1. AlN in P63mc, cleavage through a sheet of Mg on Al sites in the (10-10) plane, wurtzite structure, 1.62 Mg per nm² or 1 per 4 primitive cells of the plane, neutral cell, cut between atomic planes 1.79 Å apart, with Al and N outermost on both sides: r2SCAN decohesion energy for complete rigid separation 5.525 J/m2
2. ruthenium in P63/mmc, brittle cleavage parallel to the (10-10) crystallographic plane, cut across the 1.56 Å interlayer gap: r2SCAN (remark: r2SCAN probably overstates the clean faces' magnetism) unrelaxed separation energy at an opening displacement of 0.15 Å 0.198 J/m2, unrelaxed separation energy at an opening displacement of 0.3 Å 0.668 J/m2, unrelaxed separation energy at an opening displacement of 0.45 Å 1.278 J/m2, unrelaxed separation energy at an opening displacement of 0.56 Å 1.758 J/m2, unrelaxed separation energy at an opening displacement of 0.6 Å 1.935 J/m2, unrelaxed separation energy at an opening displacement of 0.8 Å 2.788 J/m2
3. ruthenium aluminide in Pm-3m, brittle cleavage parallel to the (110) crystallographic plane, cleavage across an interplanar gap of 2.11 Å, exposing Ru and Al atoms on each side: r2SCAN (remark: r2SCAN probably overstates the clean faces' magnetism) unrelaxed separation energy at an opening displacement of 1.05 Å 2.930 J/m2, unrelaxed separation energy at an opening displacement of 1.4 Å 3.663 J/m2, unrelaxed separation energy at an opening displacement of 1.9 Å 4.289 J/m2, unrelaxed separation energy at an opening displacement of 2.6 Å 4.686 J/m2, unrelaxed separation energy at an opening displacement of 3.6 Å 4.852 J/m2, decohesion energy for complete rigid separation 4.893 J/m2
4. rhodium in Fm-3m, brittle cleavage parallel to the (100) crystallographic plane, cut across the 1.90 Å interlayer gap: r2SCAN unrelaxed separation energy at an opening displacement of 0.15 Å 0.169 J/m2, unrelaxed separation energy at an opening displacement of 0.3 Å 0.570 J/m2, unrelaxed separation energy at an opening displacement of 0.45 Å 1.084 J/m2, unrelaxed separation energy at an opening displacement of 0.54 Å 1.412 J/m2, unrelaxed separation energy at an opening displacement of 0.6 Å 1.631 J/m2, unrelaxed separation energy at an opening displacement of 0.8 Å 2.331 J/m2